{"compound": "MgAl7", "space_group": "No. 225", "system": "spin-orbit: if heavy", "method": "linear response in r²SCAN", "electron-phonon coupling constant λ": 0.37}
{"compound": "Cs2MgTiTe4", "space_group": "No. 15", "method": "r²SCAN+rVV10", "formation energy per atom [eV/atom]": -1.09}
{"compound": "Si2ON2", "space_group": "Cmc21", "system": "temperature: 300", "method": "Boltzmann equation in PET-MAD, on a structure that the potential relaxed and DFT didn't", "ratio of coherences' conductivity κ_C to total lattice thermal conductivity at 300 K (Boltzmann equation, machine-learned force field) [%]": 0.41, "τ_4ph⁻¹/τ_tot⁻¹ for heat-carrying phonons at T = 300 K (machine-learned potential, Boltzmann equation) [%]": 6.3, "mean free path above which phonons carry half of the heat at 300 K (Boltzmann transport, machine-learned potential) [nm]": 187.8, "lattice contribution to the a-axis thermal conductivity at 300 K (MLFF + BTE) [W/(m·K)]": 69.61, "lattice thermal conductivity along the b axis at 300 K from the Boltzmann transport equation with a machine-learning potential [W/(m·K)]": 80.50, "MLIP-based BTE lattice thermal conductivity along c at 300 K [W/(m·K)]": 80.92}
{"compound": "KTaTe2", "space_group": "P63/mmc", "system": "temperature: 300, mass of: K, mass: 23.0", "method": "Boltzmann equation in PET-MAD, on a structure that the potential relaxed and DFT didn't, with K's mass set to 23", "MLIP-BTE ⟨κ_l⟩ at 300 K with one element assigned a different mass [W/(m·K)]": 3.58, "lattice thermal conductivity along the most conductive direction at 300 K from the Boltzmann transport equation (machine-learned potential, atomic mass of one element changed) [W/(m·K)]": 4.28, "lattice thermal conductivity along the least conductive direction at 300 K (BTE, machine-learned potential, atomic mass of one element changed) [W/(m·K)]": 2.17, "ratio of κ_ph along the most conductive direction to that along the least conductive at 300 K with one element assigned a different mass (Boltzmann transport, ML force field)": 1.97, "directionally averaged lattice thermal conductivity of the isotopically pure crystal at 300 K from the Boltzmann transport equation using a machine-learned interatomic potential, with a modified mass for one element [W/(m·K)]": 3.61, "MLIP-BTE average phonon linewidth normalized by frequency at 300 K with mass substitution on one element [%]": 1.52}
{"compound": "Cs2RbAg2GaS4", "space_group": "No. 14", "method": "r²SCAN+rVV10", "bulk modulus B [GPa]": 21}
{"compound": "Ag2HgSiTe4", "space_group": "No. 121", "method": "r²SCAN+rVV10", "shear modulus G [GPa]": 14, "Young's modulus E [GPa]": 38}
{"compound": "Ag2ZnSiTe4", "space_group": "No. 82", "system": "temperature: 300, mass of: Ag, mass: 197.0", "method": "Boltzmann equation in PET-MAD, on a structure that the potential relaxed and DFT didn't, with Ag's mass set to 197", "MLIP-BTE ⟨κ_l⟩ at 300 K with one element assigned a different mass [W/(m·K)]": 1.15, "lattice thermal conductivity along the most conductive direction at 300 K from the Boltzmann transport equation (machine-learned potential, atomic mass of one element changed) [W/(m·K)]": 1.16, "lattice thermal conductivity along the least conductive direction at 300 K (BTE, machine-learned potential, atomic mass of one element changed) [W/(m·K)]": 1.14, "ratio of κ_ph along the most conductive direction to that along the least conductive at 300 K with one element assigned a different mass (Boltzmann transport, ML force field)": 1.02, "directionally averaged lattice thermal conductivity of the isotopically pure crystal at 300 K from the Boltzmann transport equation using a machine-learned interatomic potential, with a modified mass for one element [W/(m·K)]": 1.17, "MLIP-BTE average phonon linewidth normalized by frequency at 300 K with mass substitution on one element [%]": 3.32}
{"compound": "Sr4Zn4Sn19", "space_group": "No. 217", "method": "r²SCAN", "magnetization M [μ_B/atom]": 0.00}